With optB88-vdW, we obtain for LaZn3 (P63/mmc) (on the lattice of LaAl3) a density of states within about 0.2 eV of the Fermi level of 0.895 states/eV per atom.